compound; symmetry; system; method; remark; result
rhombohedral InAlS3; R3c, no. 161; +2% isotropic strain within the (0001) plane; SevenNet-0 (machine-learned potential); -; "total energy per atom referenced to zero strain 7.539 meV per atom; average in-plane stress (tensile positive) 2.999 GPa"
monoclinic TaNb3As2P2; Cm, no. 8; +2% isotropic strain within the (001) plane; r2SCAN meta-GGA; -; "total energy per atom referenced to zero strain 11.64 meV per atom; average in-plane stress (tensile positive) 5.617 GPa"
tetragonal NaCuSe; P4/nmm, no. 129; under uniaxial strain of +2% in the [110] direction, other dimensions fixed; DFT (PBEsol); -; "total energy per atom referenced to zero strain 1.286 meV per atom; stress along the uniaxial loading direction (positive for tension) 1.235 GPa"
Mg10AlAs; Amm2; +2.4% uniaxial strain along [010]; DFT (PBEsol); doubtful; total energy per atom referenced to zero strain 2.025 meV per atom
SnGe7Si2; R3m; +0.75% biaxial strain in the (0001) plane; DFT (PBE); -; "total energy per atom referenced to zero strain 0.993 meV per atom; average in-plane stress (tensile positive) 1.027 GPa"
monoclinic HfZr2MoC2N2; Cm, no. 8; +0.75% isotropic strain within the (001) plane; MACE-MPA-0 (machine-learned potential); -; "total energy per atom referenced to zero strain 1.380 meV per atom; average in-plane stress (tensile positive) 2.373 GPa"
monoclinic ordered Zr0.25Ti0.75Si; Cc, no. 9; -0.75% isotropic strain within the (001) plane; PET-MAD-S 1.6 (machine-learned potential); -; "total energy per atom referenced to zero strain 1.664 meV per atom; average in-plane stress (tensile positive) -2.292 GPa"
monoclinic MgSnGe2Sb4; Cm, no. 8; +3% [010] uniaxial strain; MACE-MPA-0 (machine-learned potential); -; "total energy per atom referenced to zero strain 4.181 meV per atom; stress along the uniaxial loading direction (positive for tension) 1.566 GPa"